Relaxed structures from a DFT study of one impact of a neutral 25 eV Ar atom on hydroxylated monoclinic HfO2(-111), with 2.3 terminal OH, 2.3 bridging OH and 2.3 H2O per nm²; incident along the normal, on a line that passes 1.16 Å from H 0.2 Å above the top and 1.18 Å from O 0.3 Å below the top

They can include metastable forms, forms that only their symmetry keeps from distorting, and reference structures, such as a clean host or a free molecule. Many lattices were held, and may come from another functional. Learned potentials proposed many of the starting structures, and made any amorphous part.

A slab (24 H, 48 Hf and 108 O atoms), relaxed in r2SCAN with the first 48 atoms held:
180
Lattice="11.8704 0 0 -4.9449 11.0328 0 0 0 28.5" pbc="T T F"
H 5.781 0.335 2.001
H 0.175 4.016 2.001
H 6.436 7.677 2
H 2.74 1.61 2.149
H 3.403 8.965 2.148
O 3.085 2.509 2.249
H 2.27 3.106 2.204
H 9.008 5.277 2.155
H 8.532 6.772 2.204
O 3.746 9.864 2.249
H 2.931 10.46 2.204
O -2.521 6.178 2.25
O 6.57 0.337 2.549
O 7.226 7.679 2.548
O 0.964 4.016 2.55
H 7.351 2.435 2.778
H 1.745 6.111 2.779
H -3.86 9.795 2.774
O 7.866 3.129 3.224
O 2.26 6.805 3.224
O -3.345 10.486 3.223
O 10.631 0.476 3.784
O 5.025 4.154 3.785
O -0.58 7.831 3.784
O 4.208 0.469 3.934
O -1.398 4.146 3.936
O 4.867 7.824 3.935
Hf 9.511 2.274 4.338
Hf 3.906 5.952 4.338
Hf -1.699 9.63 4.337
Hf 3.778 2.548 4.42
Hf -1.828 6.225 4.42
Hf 4.438 9.903 4.42
O 8.237 0.675 4.487
O 2.632 4.353 4.487
O -2.974 8.031 4.483
Hf 6.253 0.118 4.597
O 1.75 1.951 4.561
Hf 0.649 3.796 4.599
O 8.016 5.628 4.565
Hf 6.913 7.473 4.598
O 2.41 9.307 4.561
Hf 0.501 0.396 4.899
Hf 6.766 4.074 4.9
Hf 1.161 7.751 4.899
O 5.815 2.093 5.198
O 0.21 5.771 5.199
O 6.476 9.449 5.198
O -0.585 2.231 5.494
O 5.68 5.909 5.494
O 0.074 9.586 5.493
O 8.486 3.119 5.811
O 2.881 6.798 5.81
O -2.724 10.475 5.81
O 3.743 2.84 6.46
O -1.862 6.519 6.46
O 4.403 10.196 6.46
O 6.631 0.159 6.862
O 1.026 3.837 6.862
O 7.291 7.515 6.862
O 0.21 0.287 7.033
O 6.475 3.964 7.033
O 0.87 7.642 7.033
Hf 5.477 1.986 7.351
Hf -0.128 5.664 7.351
Hf 6.137 9.341 7.351
O 4.213 0.4 7.577
O -1.392 4.077 7.577
O 4.873 7.755 7.578
Hf -0.26 2.287 7.658
Hf 6.005 5.965 7.658
Hf 0.4 9.643 7.658
O 9.654 1.667 7.819
Hf 8.527 3.487 7.828
O 4.048 5.345 7.818
Hf 2.922 7.165 7.828
O -1.557 9.022 7.819
Hf -2.683 10.842 7.828
Hf 8.403 0.082 8.044
Hf 2.798 3.76 8.044
Hf -2.808 7.438 8.044
O 1.781 1.798 8.417
O 8.046 5.476 8.417
O 2.441 9.153 8.417
O 7.243 1.945 8.592
O 1.638 5.623 8.592
O -3.967 9.3 8.592
O 4.512 2.856 8.938
O -1.094 6.534 8.938
O 5.172 10.212 8.938
O -0.258 2.628 9.682
O 6.007 6.305 9.682
O 0.402 9.983 9.682
O 8.889 3.542 10.019
O 3.283 7.219 10.019
O -2.322 10.897 10.019
O 8.082 0.012 10.196
O 2.476 3.689 10.196
O -3.129 7.367 10.196
Hf 1.458 1.731 10.571
Hf 7.724 5.409 10.571
Hf 2.119 9.086 10.571
O 0.21 0.142 10.78
Hf 7.599 1.999 10.791
O 6.475 3.819 10.78
Hf 1.994 5.677 10.791
O 0.87 7.497 10.78
Hf -3.611 9.355 10.791
O 5.644 1.409 11.013
Hf 4.518 3.199 10.956
O 0.039 5.086 11.013
Hf -1.087 6.877 10.956
O 6.305 8.764 11.013
Hf 5.178 10.554 10.956
Hf -1.222 3.501 11.267
Hf 5.043 7.178 11.267
Hf -0.562 10.856 11.267
O 9.651 1.519 11.591
O 4.046 5.196 11.591
O -1.559 8.874 11.591
O 3.23 1.653 11.766
O -2.375 5.331 11.767
O 3.89 9.008 11.767
O 0.511 2.654 12.158
O 6.776 6.332 12.158
O 1.171 10.01 12.158
O 7.627 2.35 12.81
O 2.022 6.027 12.81
O -3.583 9.705 12.81
O 4.836 3.258 13.135
O -0.769 6.936 13.135
O 5.496 10.613 13.135
O 10.294 3.387 13.414
O 4.689 7.064 13.414
O -0.916 10.742 13.414
Hf 9.357 1.406 13.722
Hf 3.752 5.083 13.722
Hf -1.854 8.761 13.722
Hf 3.599 1.689 14.01
Hf -2.006 5.367 14.01
Hf 4.259 9.045 14.01
O 1.614 1.12 14.09
O 2.499 3.531 14.064
O 7.88 4.798 14.09
O -3.106 7.209 14.064
O 2.274 8.476 14.09
O 3.159 10.886 14.064
Hf 0.469 2.934 14.198
Hf 6.735 6.611 14.198
Hf 1.129 10.289 14.198
Hf 6.604 3.209 14.286
Hf 0.999 6.886 14.286
Hf -4.606 10.564 14.286
O 5.645 1.331 14.674
O 0.04 5.009 14.674
O 6.306 8.686 14.674
O 11.094 1.328 14.856
O 5.489 5.006 14.856
O -0.116 8.683 14.856
O 8.243 2.351 15.411
O 2.638 6.029 15.411
O -2.967 9.706 15.411
H 8.766 3.056 15.852
H 3.16 6.734 15.852
H -2.445 10.411 15.851
O 3.28 1.442 16.059
O 9.545 5.119 16.059
O 3.94 8.797 16.059
H 1.975 2.362 16.42
O 1.156 2.973 16.381
H 8.24 6.039 16.42
O 7.421 6.651 16.381
H 2.635 9.717 16.42
O 1.816 10.329 16.381
H 7.13 0.197 16.463
H 1.525 3.875 16.463
H 7.791 7.552 16.463
H 4.074 1.44 16.615
H -1.531 5.118 16.615
H 4.734 8.796 16.615

A slab after an impact (24 H, 48 Hf and 108 O atoms), relaxed in r2SCAN with the first 48 atoms held:
180
Lattice="11.8704 0 0 -4.9449 11.0328 0 0 0 28.5" pbc="T T F"
H 5.781 0.335 2.001
H 0.175 4.016 2.001
H 6.436 7.677 2
H 2.74 1.61 2.149
H 3.403 8.965 2.148
O 3.085 2.509 2.249
H 2.27 3.106 2.204
H 9.008 5.277 2.155
H 8.532 6.772 2.204
O 3.746 9.864 2.249
H 2.931 10.46 2.204
O -2.521 6.178 2.25
O 6.57 0.337 2.549
O 7.226 7.679 2.548
O 0.964 4.016 2.55
H 7.351 2.435 2.778
H 1.745 6.111 2.779
H -3.86 9.795 2.774
O 7.866 3.129 3.224
O 2.26 6.805 3.224
O -3.345 10.486 3.223
O 10.631 0.476 3.784
O 5.025 4.154 3.785
O -0.58 7.831 3.784
O 4.208 0.469 3.934
O -1.398 4.146 3.936
O 4.867 7.824 3.935
Hf 9.511 2.274 4.338
Hf 3.906 5.952 4.338
Hf -1.699 9.63 4.337
Hf 3.778 2.548 4.42
Hf -1.828 6.225 4.42
Hf 4.438 9.903 4.42
O 8.237 0.675 4.487
O 2.632 4.353 4.487
O -2.974 8.031 4.483
Hf 6.253 0.118 4.597
O 1.75 1.951 4.561
Hf 0.649 3.796 4.599
O 8.016 5.628 4.565
Hf 6.913 7.473 4.598
O 2.41 9.307 4.561
Hf 0.501 0.396 4.899
Hf 6.766 4.074 4.9
Hf 1.161 7.751 4.899
O 5.815 2.093 5.198
O 0.21 5.771 5.199
O 6.476 9.449 5.198
O -0.589 2.23 5.495
O 5.675 5.907 5.496
O 0.07 9.585 5.496
O 8.482 3.103 5.819
O 2.876 6.782 5.819
O -2.728 10.458 5.819
O 3.744 2.866 6.459
O -1.861 6.546 6.459
O 4.404 10.22 6.458
O 6.624 0.168 6.859
O 1.02 3.846 6.861
O 7.285 7.523 6.861
O 0.204 0.294 7.032
O 6.469 3.974 7.032
O 0.862 7.65 7.032
Hf 5.468 1.993 7.351
Hf -0.139 5.672 7.355
Hf 6.128 9.349 7.352
O 4.201 0.406 7.559
O -1.405 4.084 7.555
O 4.86 7.762 7.557
Hf -0.268 2.296 7.662
Hf 5.996 5.975 7.664
Hf 0.392 9.651 7.662
Hf 8.519 3.501 7.835
Hf 2.913 7.179 7.834
Hf -2.691 10.854 7.837
O 9.652 1.683 7.907
O 4.046 5.36 7.903
O -1.557 9.036 7.905
Hf 8.392 0.094 8.047
Hf 2.788 3.77 8.048
Hf -2.817 7.448 8.049
O 1.771 1.81 8.414
O 8.032 5.491 8.416
O 2.427 9.168 8.411
O 7.226 1.959 8.591
O 1.621 5.637 8.592
O -3.983 9.312 8.591
O 4.492 2.844 8.94
O -1.12 6.52 8.945
O 5.149 10.205 8.938
O -0.255 2.671 9.677
O 6.008 6.347 9.683
O 0.405 10.026 9.683
O 8.871 3.574 10.015
O 3.266 7.251 10.017
O -2.337 10.92 10.024
O 8.064 0.028 10.194
O 2.465 3.708 10.195
O -3.146 7.386 10.199
Hf 1.444 1.756 10.572
Hf 7.714 5.432 10.572
Hf 2.102 9.108 10.573
O 0.193 0.167 10.781
Hf 7.584 2.022 10.784
O 6.456 3.847 10.771
Hf 1.977 5.703 10.783
O 0.847 7.521 10.772
Hf -3.628 9.375 10.788
O 5.634 1.429 11.026
Hf 4.504 3.222 10.953
O 0.028 5.116 11.026
Hf -1.109 6.899 10.966
O 6.284 8.794 11.013
Hf 5.157 10.583 10.955
Hf -1.239 3.532 11.265
Hf 5.024 7.212 11.263
Hf -0.576 10.872 11.271
O 9.628 1.552 11.576
O 4.027 5.226 11.579
O -1.581 8.896 11.596
O 3.218 1.677 11.766
O -2.396 5.357 11.776
O 3.867 9.034 11.772
O 0.497 2.679 12.15
O 6.771 6.383 12.158
O 1.151 10.004 12.173
O 7.607 2.39 12.799
O 2.017 6.096 12.802
O -3.614 9.69 12.814
O 4.818 3.297 13.129
O 5.472 10.65 13.121
O -0.817 6.963 13.153
O 10.288 3.411 13.399
O 4.67 7.101 13.413
O -0.939 10.765 13.415
Hf 9.331 1.447 13.723
Hf 3.731 5.116 13.712
Hf -1.881 8.783 13.746
Hf 3.579 1.72 13.996
Hf 4.241 9.088 14.014
O 1.593 1.151 14.07
O 2.482 3.562 14.059
O 7.847 4.838 14.074
Hf -2.033 5.369 14.065
O 3.129 10.928 14.051
Hf 0.449 2.961 14.189
Hf 6.718 6.635 14.182
O 2.268 8.511 14.209
Hf 1.108 10.321 14.212
Hf 6.592 3.239 14.286
Hf 0.972 6.914 14.286
O -3.11 7.224 14.262
Hf -4.628 10.596 14.279
O 5.617 1.369 14.668
O 0.055 5.042 14.665
O 6.28 8.726 14.658
O 11.077 1.355 14.854
O 5.465 5.051 14.855
O -0.141 8.714 14.862
O 8.237 2.415 15.386
O 2.614 6.034 15.412
O -2.976 9.79 15.407
H 8.768 3.167 15.784
H 3.131 6.741 15.849
H -2.462 10.529 15.806
O 3.237 1.432 16.046
O 9.612 4.767 16.012
O 3.97 8.976 16.088
H 7.068 0.318 16.448
H 1.938 2.375 16.414
O 1.132 3.001 16.372
H 2.635 9.854 16.427
O 1.791 10.433 16.388
H 1.515 3.896 16.457
H -1.428 4.655 16.499
O 7.194 6.653 16.466
H 8.006 7.192 16.533
H 4.029 1.43 16.605
H 4.775 9.124 16.607
H 6.531 7.082 17.031
